First-principles data

1. adsorbate-free Co (0001) facet, surface Co atom (bonded to 9 Co, and to O of the adsorbate; 0.2 Å above the adsorbate-free surface's top heavy atom) beside intact adsorbed EtOH, surface concentration Γ = 1.19 nm⁻²: r2SCAN ΔSCF on r2SCAN+rVV10 geometries (remark: its calibration, in a metal, may not carry over; about the mean of a spin-split line) core-level Co 2p3/2 binding energy (from the Fermi level, calibrated to one measured line) 778.32 eV
2. Si-terminated bare CoSi2(111) surface (outermost trilayer Si-Co-Si), surface Co atom (bonded to 7 Si, and to Si of the adsorbate; 0.4 Å below the adsorbate-free surface's top heavy atom) beside reacted SiCl4 (split into Cl2Si (on Co) and 2 × Cl (on Co and Si)), surface concentration Γ = 0.91 nm⁻²: PBEsol ΔSCF on r2SCAN+rVV10 geometries (remark: its lab check passed, but had no case like this; its calibration, in a metal, may not carry over; other products may be lower) core-level Co 2p3/2 binding energy (from the Fermi level, calibrated to one measured line) 778.97 eV
3. adsorbate-free Rh (111) facet, Co atom (bonded to 5 C; one of 2 alike) of intact adsorbed dicobalt hexacarbonyl tert-butylacetylene, surface concentration Γ = 1.01 nm⁻²: RPBE ΔSCF on r2SCAN+rVV10 geometries (remark: its lab check passed, but had no case like this; its calibration, in a metal, may not carry over; at best metastable, as a reacted form is lower; less sure for a transition metal in a compound) core-level Co 2p3/2 binding energy (from the Fermi level, calibrated to one measured line) 779.56 eV
4. low-cristobalite SiO2 (101) facet terminated by single silanols at 4.9/nm², Co atom (in a molecule with no bond to the surface; bonded to 7 C) of intact adsorbed CoCp(CO)2, surface concentration Γ = 0.61 nm⁻²: r2SCAN ΔSCF on r2SCAN+rVV10 geometries (remark: its lab check passed, but had no case like this; its calibration, in a metal, may not carry over; less sure for a transition metal in a compound) core-level Co 2p3/2 binding energy (from the vacuum level of the adsorbate-free surface, calibrated to one measured line) 786.86 eV
5. Ir(111), with a quarter layer of O in fcc hollows (2×2), Co atom (bonded to 7 C, and to 2 Ir of the surface) of intact adsorbed CoCp(CO)2, coverage 0.98 per nm²: PBEsol ΔSCF on r2SCAN+rVV10 geometries (remark: its lab check passed, but had no case like this; partly dissociated, with a bond stretched by over 18%; its calibration, in a metal, may not carry over; at best metastable, as a reacted form is lower; a bond of the surface opens; less sure for a transition metal in a compound) core-level Co 2p3/2 binding energy (from the Fermi level, calibrated to one measured line) 778.77 eV
6. TiSi2(001) (Strukturbericht C54, clean surface), Co atom (in C5H5Co; bonded to 5 C, and to 2 Si and 2 Ti of the surface) of reacted CoCp(CO)2 (split into C5H5Co (on Si and Ti), CO (on Ti) and CO (on Si and Ti)), surface concentration Γ = 0.64 nm⁻²: PBEsol ΔSCF on r2SCAN+rVV10 geometries (remark: its lab check passed, but had no case like this; the thin slab distorts; the surface is metastable, as it has a lower form; its calibration, in a metal, may not carry over; other products may be lower; less sure for a transition metal in a compound) core-level Co 2p3/2 binding energy (from the Fermi level, calibrated to one measured line) 778.58 eV